DFT results

Calculations on interstitial O in amorphous In-Ga oxide (In:Ga = 1:2) (at a site where it rests at charge 0 as a peroxide ion, with O bonded to Ga at 1.95 Å, In at 2.36 Å, and O bonded to Ga at 1.91 Å, In at 2.17 Å) with HSE06 (relaxed in HSE06) (remark: a learned potential made the glass; not checked against measurements, and a related check on crystals missed; the RPA puts such levels lower in energy; one site in one model; includes a lasting rearrangement of the glass) yield a (0/-2) CTL below the CBM of 1.38 eV. With r2SCAN meta-GGA, we obtain for an interstitial O2 molecule in amorphous InGaZnO4 of low density (5.24 g/cm³) (at a site beside a void where it rests at charge 0 as a triplet O2 molecule, with O bonded to no metal, and O bonded to no metal) (remark: a learned potential made the glass; not checked against measurements, and a related check on crystals missed; one site in one model; includes a lasting rearrangement of the glass; in a larger cell the conduction band may take its electrons) a (-1/-2) CTL below the CBM of -0.18 eV. With HSE06 (relaxed in HSE06), we obtain for N on O's site in amorphous In-Ga-Zn oxide (In:Ga:Zn = 3:1:2) (mean over sites) (remark: a learned potential made the glass; not checked against measurements, and a related check on crystals missed) a (+1/0) CTL below the CBM of 0.53 eV, a (0/-1) CTL below the CBM of 0.62 eV, a (+1/-1) CTL above the VBM of 1.64 eV, a (+1/0) CTL above the VBM of 1.69 eV and a (0/-1) CTL above the VBM of 1.60 eV. Calculations on interstitial oxygen in amorphous indium zinc oxide (In:Zn = 1:5) (at a site where it rests at charge 0 as a peroxide ion, with O bonded to In at 2.16 Å, In at 2.21 Å, and O bonded to Zn at 1.97 Å, Zn at 2.00 Å) with HISS (remark: a learned potential made the glass; not checked against measurements, and a related check on crystals missed; a single hole may be bound too weakly; one site in one model; a lower form of another sort isn't counted) yield a (0/-1) CTL below the CBM of 0.89 eV, a (-1/-2) CTL below the CBM of 1.51 eV, a (0/-1) CTL above the VBM of 1.97 eV and a (-1/-2) CTL above the VBM of 1.35 eV. With r2SCAN meta-GGA, we obtain for N on O's site in amorphous In-Ga-Zn oxide (In:Ga:Zn = 3:1:1) (at an O site originally bonded to Zn at 1.91 Å, Zn at 1.94 Å, In at 2.10 Å) (remark: a learned potential made the glass; not checked against measurements, and a related check on crystals missed; the RPA puts such levels lower in energy; one site in one model; may include the glass's own relaxation; includes a lasting rearrangement of the glass; in a larger cell the conduction band may take its electrons) a (+1/-1) CTL below the CBM of 0.35 eV. With r2SCAN meta-GGA, we obtain for interstitial oxygen in amorphous gallium zinc oxide (Ga:Zn = 5:1) (at a site where it rests at charge 0 as a peroxide ion, with O bonded to Ga at 1.89 Å, and O bonded to Ga at 1.93 Å, Ga at 1.96 Å) (remark: a learned potential made the glass; not checked against measurements, and a related check on crystals missed; a single hole may be bound too weakly; one site in one model) a (0/-1) CTL below the CBM of 0.72 eV, a (-1/-2) CTL below the CBM of 1.46 eV, a (0/-1) CTL above the VBM of 1.44 eV and a (-1/-2) CTL above the VBM of 0.70 eV. With HSE06 (relaxed in HSE06), we obtain for Cl on O's site in amorphous In-Ga-Zn oxide (In:Ga:Zn = 2:2:1) (at an O site originally bonded to Ga at 1.86 Å, In at 2.09 Å, In at 2.23 Å) (remark: a learned potential made the glass; not checked against measurements; one site in one model; the ion has left its site, so it's more like an interstitial near a neutral vacancy) a (+1/-1) CTL below the CBM of -0.48 eV. Calculations on F on O's site in amorphous In-Ga oxide (In:Ga = 2:1) (at an O site originally bonded to In at 2.16 Å, In at 2.17 Å, In at 2.25 Å, In at 2.30 Å) with HSE06 (relaxed in HSE06) (remark: a learned potential made the glass; not checked against measurements; one site in one model; may include the glass's own relaxation; includes a lasting rearrangement of the glass) yield a (+1/-1) CTL below the CBM of -1.32 eV. With HSE06 hybrid DFT, we obtain for one N atom replacing one O atom in amorphous In-Zn oxide (In:Zn atomic ratio 5:1) (original O-site coordination: 1 Zn + 2 In at 1.90, 2.09 and 2.22 Å, respectively) (remark: a learned potential made the glass; not checked against measurements, and a related check on crystals missed; the RPA puts such levels lower in energy; one site in one model) a (+1/-1) CTL below the CBM of -0.27 eV. With DD-PBE0, we obtain for interstitial oxygen in amorphous indium gallium oxide (In:Ga = 1:5) (site geometry at q = 0: peroxide, O(1)–Ga 1.85, 2.34 Å, O(2)–Ga 1.96 Å, O(2)–In 2.18 Å) (remark: a learned potential made the glass; not checked against measurements, and a related check on crystals missed; one site in one model; includes a lasting rearrangement of the glass) a (0/-2) CTL below the CBM of 2.01 eV and a (0/-2) CTL above the VBM of 2.44 eV. Calculations on O_B–V_N complex in free-standing monolayer h-BN with HSE06 hybrid DFT (remark: the conduction band edge is a weakly bound state; an unsure charge correction; such values missed their lab check) yield a (-1/-2) CTL below the CBM of -0.96 eV. Calculations on fluorine substituting for oxygen in amorphous indium gallium zinc oxide (In:Ga:Zn = 2:3:1) (on the oxygen site formerly bound to gallium at 1.86 Å, zinc at 2.05 Å and indium at 2.10 and 2.30 Å) with DD-PBE0 (remark: a learned potential made the glass; not checked against measurements; one site in one model) yield a (+1/-1) CTL below the CBM of -0.74 eV. With DD-PBE0, we obtain for nitrogen substituting for oxygen in amorphous indium gallium zinc oxide (In:Ga:Zn = 2:1:3) (on a host O site, original nearest neighbours Zn (1.98 Å), Zn (2.08 Å), In (2.17 Å) and In (2.22 Å)) (remark: a learned potential made the glass; not checked against measurements, and a related check on crystals missed; a single hole may be bound too weakly; one site in one model) a (+1/0) CTL below the CBM of 1.28 eV, a (0/-1) CTL below the CBM of 1.05 eV, a (+1/0) CTL above the VBM of 1.75 eV and a (0/-1) CTL above the VBM of 1.98 eV. Calculations on oxygen vacancy in amorphous gallium–zinc oxide (Ga:Zn atomic ratio 1:1) (average over samples) with HSE06 hybrid DFT (remark: a learned potential made the glass; not checked against measurements; the RPA puts such levels lower in energy) yield an E$_{C}$ − ε(+2/0) with each charge state at its lowest-energy site of 0.08 eV. With HSE06 hybrid DFT, we obtain for nitrogen substituting for oxygen in amorphous indium gallium zinc oxide (In:Ga:Zn = 1:3:2) (host O site with Ga/Zn/Ga/Zn neighbours originally at 1.84/1.98/2.01/2.16 Å) (remark: a learned potential made the glass; not checked against measurements, and a related check on crystals missed; a single hole may be bound too weakly; one site in one model) a (+1/0) CTL below the CBM of 0.65 eV, a (0/-1) CTL below the CBM of 1.42 eV, a (+1/0) CTL above the VBM of 2.19 eV and a (0/-1) CTL above the VBM of 1.42 eV. Calculations on a-In-Ga-Zn-O (In:Ga:Zn = 4:1:1) containing an O_i defect (site whose q = 0 optimized structure is a peroxide, cation distances 2.12 and 2.29 Å (both In) for one O, 2.07 Å (Ga), 2.17 Å (In) and 2.49 Å (In) for the other) with r2SCAN meta-GGA (remark: a learned potential made the glass; not checked against measurements, and a related check on crystals missed; a single hole may be bound too weakly; one site in one model) yield a (0/-1) CTL below the CBM of 0.51 eV and a (0/-1) CTL above the VBM of 0.71 eV. Calculations on chlorine substituting for oxygen in amorphous indium gallium zinc oxide (In:Ga:Zn = 3:2:1) (on a host O site, original nearest neighbours Ga (1.88 Å), Ga (1.89 Å), In (2.25 Å) and In (2.29 Å)) with HSE06 hybrid DFT (remark: a learned potential made the glass; not checked against measurements; one site in one model) yield a (+1/-1) CTL below the CBM of -0.25 eV. Calculations on interstitial O$_{2}$ in amorphous Ga-Zn-O (Ga:Zn = 1:5) (adjacent to a void, where the 0 charge state is a spin-triplet O$_{2}$ molecule with one O coordinated to Zn at 2.49 Å and the other to no cation) with HISS (remark: a learned potential made the glass; not checked against measurements, and a related check on crystals missed; one site in one model) yield a (0/-2) CTL below the CBM of 0.99 eV, a (0/-1) CTL below the CBM of 1.01 eV and a (-1/-2) CTL below the CBM of 0.96 eV. Calculations on oxygen vacancy (V_O) in amorphous indium gallium zinc oxide with In:Ga:Zn = 2:1:2 (structure 1, 161 atoms per cell) with HSE06 (relaxed in HSE06) (remark: a learned potential made the glass; not checked against measurements; the RPA puts such levels lower in energy) yield an E$_{C}$ − ε(+2/0) with each charge state at its lowest-energy site of -0.44 eV. Calculations on one N atom replacing one O atom in amorphous In-Zn oxide (In:Zn atomic ratio 1:2) (on a host O site, original nearest neighbours Zn (1.95 Å), Zn (2.03 Å), In (2.12 Å) and In (2.51 Å)) with HSE06 hybrid DFT (remark: a learned potential made the glass; not checked against measurements, and a related check on crystals missed; a single hole may be bound too weakly; one site in one model) yield a (0/-1) CTL below the CBM of 0.41 eV and a (0/-1) CTL above the VBM of 1.83 eV. Calculations on interstitial O in amorphous In-Ga-Zn oxide (In:Ga:Zn = 1:3:6) (at a site where it rests at charge 0 as a peroxide ion, with O bonded to Ga at 1.93 Å, Ga at 1.95 Å, and O bonded to Zn at 1.97 Å, Zn at 2.05 Å) with HSE06 (relaxed in HSE06) (remark: a learned potential made the glass; not checked against measurements, and a related check on crystals missed; the RPA puts such levels lower in energy; one site in one model) yield a (0/-2) CTL below the CBM of 1.22 eV. With r2SCAN meta-GGA, we obtain for nitrogen substituting for oxygen in amorphous indium gallium zinc oxide (In:Ga:Zn = 10:1:1) (first shell of the O site before the defect is introduced: Zn at 2.03 Å, In at 2.13, 2.16 and 2.37 Å) (remark: a learned potential made the glass; not checked against measurements, and a related check on crystals missed; a single hole may be bound too weakly; one site in one model) a (0/-1) CTL below the CBM of 0.39 eV and a (0/-1) CTL above the VBM of 0.60 eV. With r2SCAN meta-GGA, we obtain for chlorine substituting for oxygen in amorphous indium gallium zinc oxide (In:Ga:Zn = 1:1:2) (O site originally coordinated by two Zn (1.94, 2.00 Å), one In (2.12 Å) and one Ga (2.14 Å)) (remark: a learned potential made the glass; not checked against measurements; one site in one model; includes a lasting rearrangement of the glass) a (+1/-1) CTL below the CBM of -0.79 eV. With r2SCAN meta-GGA, we obtain for oxygen interstitial (O_i) in amorphous Ga$_{2}$O$_{3}$ (at the position where it settles into a peroxide moiety at charge 0, one O bridging Ga atoms at 1.97 and 2.01 Å, the other bridging Ga atoms at 1.88 and 2.12 Å) (remark: a learned potential made the glass; not checked against measurements, and a related check on crystals missed; the RPA puts such levels lower in energy; one site in one model) a (0/-2) CTL below the CBM of 1.58 eV.